Within PBEsol, In$_3$SbTe$_2$ (IST) (Immm) (at 0.5 GPa) is found to have a lowest q = 0 optical phonon frequency ν$_{opt}$ (minus sign if imaginary) of 42.54 cm-1. Within r2SCAN, sodium lithium cadmium oxide (NaLiCdO$_2$) (C2/m) is found to have an atomic volume of 13 Å³ per atom. Within PET-MAD-S 1.6 (machine-learned potential), Hg2ZnSeTe2 (I-4m2) is found to have a bulk modulus of 44 GPa. the Ba-Eu-Y compound BaEu$_4$Y (P4/mmm) was studied in r2SCAN (remark: doubtful: it relaxed to a cell whose proportions differ from the given one's by over 8%), where its lowest q = 0 optical phonon frequency ν$_{opt}$ (minus sign if imaginary) equals 32.83 cm-1.